First-principles data

At the GFN1-xTB (tight binding) level, ordered Sn0.125Ge0.625Si0.25 (No. 160) (+1.5% biaxial strain in the (0001) plane, other dimensions held) shows a calculated band gap of 0.00 eV.
According to PBE, Sr5Al9 (No. 166) (-1% biaxial strain in the (0001) plane) has a calculated band gap of 0.00 eV.
According to LDA, ordered Sn0.5Ge0.5Te (No. 123) (+2% biaxial strain in the (001) plane) has a calculated band gap of 0.00 eV.
According to r2SCAN+rVV10, ordered W0.25Mo0.75Te2 (No. 44) (at 4.5 GPa) has a calculated band gap of 0.63 eV.
According to PBEsol, Ba2SrSi6N2O12 (No. 143) has a calculated band gap of 4.62 eV.
At the PBE0@PBE level, ordered Si0.5Ge0.5 (No. 166) (-0.5% biaxial strain in the (11-20) plane) shows a calculated band gap of 1.51 eV. Experimentally, Si0.5Ge0.5 (alloy, amorphous) has an optical gap of 1.45 eV (film, hydrogenated a-Si,Ge:H, about 50 at.% Ge, glow discharge, Tauc plot).
At the LDA level, Ca2TaHfO6 (No. 123) (at 2.5 GPa) shows a calculated band gap of 0.00 eV.
According to rev-vdW-DF2, PbGeO2 (No. 62) (on the lattice of CdGeO2) has a calculated band gap of 1.03 eV.